First-principles data

V_O with 2 added F near the a-HfO2/a-In3GaZn2O8 interface (6.4 Å into the amorphous In3GaZn2O8 from interface 1) was studied in r2SCAN meta-GGA (remark: one site in one model; a lower structure may be missing; not checked against measurements), where its passivation reaction energy at the midgap Fermi level of amorphous In3GaZn2O8, chemical potential set by F2 molecules (negative if exothermic) equals -4.74 eV and its passivation energy, 2 HF in and H2 out, exothermic < 0, Fermi level at amorphous In3GaZn2O8 mid-gap equals 0.90 eV.
an O vacancy with added 2 F near the interface of HfO2 on Si(001) (0.3 Å into the amorphous HfO2 from interface 1, the upper (001) face of Si against HfO2) was studied in HSE06 hybrid DFT (remark: one site in one model; the defect moves or rebonds away from this site; a nearby site is lower; not checked against measurements), where its passivation reaction energy ΔEr (products minus reactants, F2 molecules as the atom reservoir, EF at mid-gap of Si) equals -8.13 eV and its passivation reaction energy (negative if exothermic) from 2 HF, releasing H2 (Fermi level at mid-gap of Si) equals -2.32 eV.
V_O with 2 added F near the a-SiO2/a-InGaZnO4 interface (2.2 Å into the amorphous InGaZnO4 from interface 2) was studied in r2SCAN meta-GGA (remark: one site in one model; the defect moves or rebonds away from this site; an unsure charge correction; a lower structure may be missing; not checked against measurements), where its passivation reaction energy at the midgap Fermi level of amorphous InGaZnO4, chemical potential set by F2 molecules (negative if exothermic) equals -6.03 eV and its passivation energy, 2 HF in and H2 out, exothermic < 0, Fermi level at amorphous InGaZnO4 mid-gap equals -0.39 eV.
Within r2SCAN meta-GGA, O-deficient site (V_O) with added F close to the a-Al2O3/a-SiO2 interface (0.6 Å into the amorphous Al2O3 from interface 1) (remark: one site in one model; includes a wider rearrangement of the stack; an unsure charge correction; not checked against measurements) is found to have a passivation reaction energy at the midgap Fermi level of amorphous Al2O3, chemical potential set by F2 molecules (negative if exothermic) of -5.52 eV and a DFT reaction energy of HF passivation with 1/2 H2 by-product, EF at mid-gap in amorphous Al2O3 (negative values exothermic) of -2.70 eV.
Within HISS, an O vacancy with added F near the interface of amorphous Al2O3 on amorphous InGaZnO4 (5.1 Å into the amorphous Al2O3 from interface 1) (remark: one site in one model; a nearby site is lower; a lower state of another sort isn't counted; a lower structure may be missing; not checked against measurements) is found to have a passivation reaction energy at the midgap Fermi level of amorphous InGaZnO4, chemical potential set by F2 molecules (negative if exothermic) of -4.31 eV and a DFT reaction energy of HF passivation with 1/2 H2 by-product, EF at mid-gap in amorphous InGaZnO4 (negative values exothermic) of -1.27 eV.
an O vacancy with added 2 F near the interface of amorphous Al2O3 on amorphous InGaZn4O7 (5.2 Å into the amorphous Al2O3 from interface 1) was studied in HISS (remark: one site in one model; a nearby site is lower; a lower state of another sort isn't counted; includes a wider rearrangement of the stack; a lower structure may be missing; not checked against measurements), where its passivation reaction energy at the midgap Fermi level of amorphous InGaZn4O7, chemical potential set by F2 molecules (negative if exothermic) equals -5.05 eV and its passivation energy, 2 HF in and H2 out, exothermic < 0, Fermi level at amorphous InGaZn4O7 mid-gap equals 1.03 eV.
Within r2SCAN meta-GGA, the F-decorated O vacancy close to the interface of Si4O5N2 on Si(001) (0.3 Å into the amorphous Si4O5N2 from interface 1) (remark: one site in one model; not checked against measurements) is found to have a passivation reaction energy ΔEr (products minus reactants, F2 molecules as the atom reservoir, EF at mid-gap of Si) of -3.79 eV and an energy of passivation by HF with elimination of 1/2 H2 (EF midway between the Si VBM and CBM, negative if exothermic) of -0.97 eV.
V_O with 2 added F near the a-Al2O3/a-In3GaZn2O8 interface (5.2 Å into the amorphous Al2O3 from interface 1) was studied in HISS (remark: one site in one model; a nearby site is lower; a lower state of another sort isn't counted; a lower structure may be missing; not checked against measurements), where its passivation reaction energy at the midgap Fermi level of amorphous In3GaZn2O8, chemical potential set by F2 molecules (negative if exothermic) equals -5.88 eV and its passivation energy, 2 HF in and H2 out, exothermic < 0, Fermi level at amorphous In3GaZn2O8 mid-gap equals 0.21 eV.
Within HSE06 hybrid DFT, a Si dangling bond (backed by two Si and one O) with added F near the interface of HfO2/SiO2 on Si(001) (0.6 Å into the Si from interface 1, the upper (001) face of Si against SiO2) (remark: one site in one model; the site was built around H, so may be tight; a lower structure may be missing; not checked against measurements) is found to have a passivation reaction energy ΔEr (products minus reactants, F2 molecules as the atom reservoir, EF at mid-gap of Si) of -5.19 eV and an energy of passivation by HF with elimination of 1/2 H2 (EF midway between the Si VBM and CBM, negative if exothermic) of -2.28 eV.
Within HSE06 hybrid DFT, a regular Si-Si bond with added F near the interface of nitrided SiO2 on Si(001) (1.2 Å into the Si from interface 1) (remark: one site in one model; not checked against measurements) is found to have a passivation reaction energy ΔEr (products minus reactants, F2 molecules as the atom reservoir, EF at mid-gap of Si) of -3.33 eV and an energy of passivation by HF with elimination of 1/2 H2 (EF midway between the Si VBM and CBM, negative if exothermic) of -0.42 eV.
Within HISS, an O vacancy with added 2 F near the interface of amorphous HfO2 on amorphous InGa3Zn2O8 (5.8 Å into the amorphous HfO2 from interface 1) (remark: one site in one model; a lower structure may be missing; not checked against measurements) is found to have a passivation reaction energy at the midgap Fermi level of amorphous InGa3Zn2O8, chemical potential set by F2 molecules (negative if exothermic) of -4.98 eV and a passivation energy, 2 HF in and H2 out, exothermic < 0, Fermi level at amorphous InGa3Zn2O8 mid-gap of 1.11 eV.
Within HISS, the oxygen vacancy complexed with fluorine in the vicinity of the interface of amorphous Al2O3 with bixbyite-type In2O3(001) (4.7 Å into the bixbyite In2O3 from interface 1) (remark: one site in one model; not checked against measurements) is found to have a passivation reaction energy with respect to F2 molecules, with the Fermi level at midgap of bixbyite In2O3 (negative = exothermic) of -3.90 eV and a passivation reaction energy (negative if exothermic) from HF, releasing 1/2 H2 (Fermi level at mid-gap of bixbyite In2O3) of -0.86 eV.
O-deficient site (V_O) with added F close to the a-HfO2/a-InGaZn4O7 interface (1.0 Å into the amorphous HfO2 from interface 1) was studied in HISS (remark: one site in one model; the defect moves or rebonds away from this site; a lower structure may be missing; not checked against measurements), where its passivation reaction energy at the midgap Fermi level of amorphous InGaZn4O7, chemical potential set by F2 molecules (negative if exothermic) equals -2.31 eV and its DFT reaction energy of HF passivation with 1/2 H2 by-product, EF at mid-gap in amorphous InGaZn4O7 (negative values exothermic) equals 0.73 eV.
Within HSE06 hybrid DFT, O-deficient site (V_O) with added F close to the a-HfO2/a-In2O3 interface (6.5 Å into the amorphous In2O3 from interface 1) (remark: one site in one model; a lower structure may be missing; not checked against measurements) is found to have a passivation reaction energy at the midgap Fermi level of amorphous In2O3, chemical potential set by F2 molecules (negative if exothermic) of -3.38 eV and a DFT reaction energy of HF passivation with 1/2 H2 by-product, EF at mid-gap in amorphous In2O3 (negative values exothermic) of -0.48 eV.
a silicon dangling bond (three carbon neighbors) with added fluorine near the interface between SiO2 and the polar faces of 4H-SiC (model 2) (0.8 Å into the 4H-SiC from interface 1, the Si face, (0001), of 4H-SiC against SiO2) was studied in HSE06 hybrid DFT (remark: one site in one model; the site was built around H, so may be tight; a lower structure may be missing; not checked against measurements), where its reaction energy of defect passivation against molecular F2, with the Fermi level half the band gap above the 4H-SiC valence band edge (positive if endothermic, negative if exothermic) equals -5.03 eV and its passivation reaction energy (negative if exothermic) from HF, releasing 1/2 H2 (Fermi level at mid-gap of 4H-SiC) equals -2.12 eV.
Within HSE06 hybrid DFT, an O vacancy with added 2 F near the interface of Al2O3 on GaN(0001) (0.8 Å into the amorphous Al2O3 from interface 1, the Ga face, (0001), of GaN against Al2O3) (remark: one site in one model; a lower structure may be missing; not checked against measurements) is found to have an energy of reaction for passivation, with the atomic chemical potential fixed by F2 molecules and EF at the centre of the GaN band gap (negative if energy is released) of -7.89 eV and a passivation reaction energy (negative if exothermic) from 2 HF, releasing H2 (Fermi level at mid-gap of GaN) of -2.09 eV.